Computed values

crystal	symmetry	system	method	remark	result
TiMo3Ru4	P-6m2	-	MACE-MPA-0 (machine-learned potential)	-	stiffness matrix element C44 32.48 GPa; Poisson's ratio (Voigt–Reuss–Hill average) 0.401; longitudinal wave speed cL in a polycrystal 5.287 km s⁻¹; isotropic aggregate VS 2.148 km s⁻¹; θD^el 295.4 K
NiGe	P213	on the lattice of RhGe	r²SCAN	doubtful: the average over energy may be far from the value at the Fermi level itself, and can even change the other way	DOS near EF (about ±0.2 eV) 0.470 states/eV per atom
MgInSc2Ni	Cmcm	-	r²SCAN	-	average volume per atom 19.7 Å³ per atom
BaAl2Sn3	P6/mmm	-	SevenNet-0 (machine-learned potential)	-	stiffness matrix element C44 7.06 GPa; Poisson's ratio (Voigt–Reuss–Hill average) 0.399; longitudinal wave speed cL in a polycrystal 3.278 km s⁻¹; isotropic aggregate VS 1.344 km s⁻¹; θD^el 149.4 K
TiAuAl2	P4/mmm	-	GGA-PBEsol	-	bulk modulus K 136 GPa
SrLaAgAl	F-43m	-	WC	-	average volume per atom 27.7 Å³ per atom
GaSbSSe3	P1	-	HSE	-	average volume per atom 30.2 Å³ per atom
VPd2Ag	P4/mmm	-	HSE	-	bulk modulus K 154 GPa